Computed values

At the PBE level, NiCoB$_{2}$ (No. 11) shows a N(E) within ~0.2 eV of E$_{F}$ of 0.495 states/eV per atom.
At the GW (G₀W₀@PBE) level, Al2B2N3P (Pmm2) shows a theoretical electronic band gap of 2.41 eV.
At the PBE+D3(BJ) level, In$_{2}$PSb (No. 115) (remark: without LO-TO splitting) shows a maximum zone-center phonon frequency (no LO-TO splitting) of 281 cm-1.
According to PBEsol, LiBaGaP$_{2}$ (No. 119) (-1% strain applied along the [001] axis) has an average volume per atom of 20.5 A^3/atom.